Simulation summary

At the DFT-PBEsol level, a (11-20)-oriented surface of Ga<sub>5</sub>As<sub>2</sub>Sb<sub>3</sub> [No. 160] (8.4 Å thick layer) shows an E<sub>vac</sub> − E<sub>VBM</sub> of 4.72 eV.
According to PET-OMat-S (machine-learned potential), Sc<sub>3</sub>InGa<sub>2</sub>N<sub>6</sub> [No. 8] has a volume per atom of 11.2 A^3/atom.
At the DFT (LDA) level, a neutral tellurium-on-mercury antisite defect (TeHg) in CdHgSeTe [No. 25] (32-atom supercell) (remark: doubtful: the moment doesn't fit the electron count, so bands are partly filled on this k-mesh) shows a total magnetic moment per cell of 1.858 Bohr magnetons and a maximum site-projected spin moment of 0.912 Bohr magnetons.
According to HSE06@PBE, BiSbSeTe<sub>2</sub> [No. 160] has a calculated band-gap energy of 0.44 eV.
According to HSE03, Be3ZnSTeSe2 [Cm] has a calculated band-gap energy of 2.39 eV.
At the DFT (LDA) level, a free-standing 2D crystal of GeSb<sub>2</sub>Te<sub>4</sub> [No. 160] (2 ML) shows a cleaving energy of 0.36 J m-2.
According to DFT-PBE, a (010)-oriented surface of Nb<sub>2</sub>VSn [No. 40] (3.7 Å thick layer) has an electronic density of states near the Fermi level (within about 0.2 eV) of 1.155 states/eV per atom.
In the lab, Na2Te (Fm-3m) shows a formation enthalpy of -84 kcal/mol (298 K). At the MACE-MPA-0 (machine-learned potential) level, Na2Te [Fm-3m] shows a ΔH<sub>f</sub> of -0.96 eV atom⁻¹.